First-principles data

| compound | system | theory | remark | result |
|---|---|---|---|---|
| amorphous phase of InGaZnO4 (270 K/ps quench) | O atom (bonded to 4 In; to 3 In without the defect; 3.70 Å from the defect) at an O vacancy holding one H (charge -1; as H on metal; the missing O was bonded to 1 In, 1 Ga and 2 Zn; nearest metals Zn at 1.8 Å, In at 2.0 Å, Ga at 2.2 Å, Zn at 2.3 Å and In at 3.4 Å) | LAK on r2SCAN geometries | such values missed their lab check; a learned potential made the glass; it may ionize in a larger cell; metals trap two of the electrons, and in HSE06 such forms are almost never as stable as charge +1; includes a lasting rearrangement of the glass | ¹⁷O quadrupolar coupling constant C_Q 3.98 MHz |
| Co_Al at the Σ5(310)[001] STGB in NiAl (CsCl structure) | solute concentration per unit boundary area: 1.29 nm⁻² | DFT (LDA) | - | magnetic moment of the Co solute 0.95 Bohr magnetons |
| oxygen vacancy near the a-Al2O3/a-InGa3Zn2O8 interface | depth in a-InGa3Zn2O8 = 0.3 Å, relative to interface 1 | DFT-HSE06 | one site in one model; shallow levels aren't counted; includes a wider rearrangement of the stack; a lower structure may be missing | thermodynamically stable charge state for all Fermi levels in the gap of amorphous InGa3Zn2O8 2 e |
| added fluorine atom in amorphous Ti42Si8N50 | ensemble average over cells, no zero-point contribution | DFT-r2SCAN | not checked against measurements; a most stable site has a host atom moved to another place, and a lower one may have been missed; a learned potential made the glass | solution energy E_sol at the lowest-energy site (per atom, referenced to F2 gas) -4.77 eV |
| monoclinic hafnia | arsenic at the hafnium position (As_{Hf}), charge -1, atom: O with 1 As at 1.87 Å and 2 Hf at 2.11 to 2.12 Å, 1.9 Å from the defect | PBEsol ΔSCF on r2SCAN geometries | such values missed their lab check | O 1s core-level shift relative to the same site in the perfect crystal 0.35 eV; O 1s binding energy minus its site-averaged value in the defect-free lattice 0.11 eV |
| amorphous SiO2 with 4.1 OH per nm² | etch step (*O)SiF3 + CH3F(g) → *OCH3 + SiF4(g) (CH3F breaking the last Si-O back bond; once the site has reacted with 2 HF), at the Si that starts bonded to F at 1.56, F at 1.57, F at 1.57 and O at 1.60 Å, whose 1.60 Å bond breaks, 1.45 nm² cell | transition-state theory on r2SCAN+rVV10 | this method missed its lab check on barriers; one patch of a glass that a learned potential made; one site of one small amorphous model; the surface is metastable, as it has a lower form | log10 of the reaction rate per free site in s⁻¹ from the gas phase at 1 Torr and 25 °C -28.8; log10 of the reaction rate per free site in s⁻¹ from the gas phase at 1 Torr and 250 °C -15.7; log10 of the reaction rate per free site in s⁻¹ from the gas phase at 1 Torr and 600 °C -8.6; base-10 logarithm of the first-order rate constant in s⁻¹ for reaction of the adsorbed reactant at 25 °C -25.0; base-10 logarithm of the first-order rate constant in s⁻¹ for reaction of the adsorbed reactant at 250 °C -9.5; base-10 logarithm of the first-order rate constant in s⁻¹ for reaction of the adsorbed reactant at 600 °C -1.2 |
| gaseous Si(nPr)F3 | name: trifluoro(propyl)silane | PBE0-D3(BJ)//ωB97X-D3(BJ) | not checked against measurements; the ion is at best metastable | vertical detachment energy of the anion 1.68 eV |
| Li–Ba pair (neutral atoms, isolated) | lowest state found, E(AB) − E(A) − E(B) | scalar-relativistic r2SCAN | not checked against measurements | interaction energy at a separation of 0.8 Å 98.26 eV; interaction energy at a separation of 0.9 Å 66.68 eV; interaction energy at a separation of 1 Å 46.68 eV; interaction energy at a separation of 1.1 Å 33.17 eV; interaction energy at a separation of 1.2 Å 23.60 eV; interaction energy at a separation of 1.3 Å 16.72 eV |
| Al–Me-amd bond scission in Al(Me-amd)(C2H5)2* to Al(C2H5)2* + Me-amd* on the Al/Ir-terminated IrAl(110) slab | Me-amd: N,N'-dimethylacetamidinate | harmonic transition-state theory on RPBE//rev-vdW-DF2 | - | log10 of the forward rate constant in s⁻¹ at 200 °C 12.4; log10 of the forward rate constant in s⁻¹ at 300 °C 12.6; log10 of the forward rate constant in s⁻¹ at 400 °C 12.8; log10 of the backward rate constant in site⁻¹ s⁻¹ at 300 °C and unit coverages 9.3; base-10 logarithm of the reactive sticking coefficient at 300 °C -10.0 |
| pristine (110) facet of Mo | ordered monolayer of the carboxylic acid C19H38O2 (R-COOH → RCOO* + ½ H2, R = octadecyl) | BEEF-vdW on rev-vdW-DF2 geometries | not checked against measurements; a small difference, which magnifies errors; at one density or more, a carboxylate has bent over, and binds through its carbon too | differential reaction energy per molecule from 3.58 to 4.09 molecules/nm² (negative = favorable) -1.4 eV; differential reaction energy per molecule from 4.09 to 4.77 molecules/nm² (negative = favorable) -2.4 eV |
| amorphous Si3N4 with 4.3 NH2 and 4.3 NH per nm² | reaction N-H* + AlEt3 → N-AlEt2* + C2H6 (AlEt3 = triethylaluminium), 1.16 nm² cell, gas at 10 Pa | transition-state theory on optB88-vdW//r2SCAN+rVV10 | r2SCAN+rVV10 missed its lab check on sticking probabilities; its edge-sharing tetrahedra may be unusually reactive; one patch of a glass that a learned potential made; the slab has a lower form | Arrhenius E_a of the reaction from the adsorbed state at 250 °C 0.92 eV; lg(k/s⁻¹) for the reaction starting from the adsorbed state, 250 °C 3.4; log10(k_rev/s⁻¹) at 250 °C 1.0; log10 of the reactive sticking probability at 250 °C -0.1 |
| Zr adatom on the Si-terminated C49 ZrSi2(021) surface | lowest-energy surface reconstruction found within the (1×1) cell | RPBE | the same calculation in r2SCAN missed its lab check on pure metals' adatoms; a lower path may exist; uses lower magnetic states in which it wasn't relaxed | diffusion barrier E_m perpendicular to [100] 1.40 eV; sum of formation and migration energies for diffusion across [100], stoichiometric composition at 300 °C 3.28 eV |
| gas-phase reaction AlHCl2 → AlCl + HCl | - | transition-state theory on CCSD(T)//PBE0-D3(BJ) with Lindemann falloff | the same calculation in ωB97M-V missed its lab check on main-group rates | log₁₀ of the unimolecular rate constant k_uni (s⁻¹) at 300 °C in 100 Pa of N2 -14.5 |
| a-InGaZnO (In:Ga:Zn = 2:1:1) | Ga atom (bonded to 5 O; 3.94 Å from the defect) at an O vacancy (charge 0; the missing O was bonded to 3 In and 1 Zn; nearest metals Zn at 1.8 Å, In at 1.9 Å, In at 2.1 Å, In at 2.2 Å and In at 3.6 Å) | DFT-r2SCAN | such values missed their lab check; a learned potential made the glass; includes a lasting rearrangement of the glass | ⁷¹Ga NMR quadrupolar coupling parameter C_Q 12.4 MHz; η_Q 0.20 |
| wurtzite aluminum nitride | tin at the aluminum position (Sn_{Al}) | r2SCAN with HSE06 band edges | the host's gap may be too narrow; this method missed its lab check | (+/-) thermodynamic transition level above the valence band edge 4.56 eV; (+/-) thermodynamic transition level below the conduction band edge 1.04 eV |
| gaseous CoCp(C2H4)⁻ | doublet, anion of: (cyclopentadienyl)(ethylene)cobalt | ωB97X-D3(BJ) | - | zero-point vibrational energy 3.647 eV |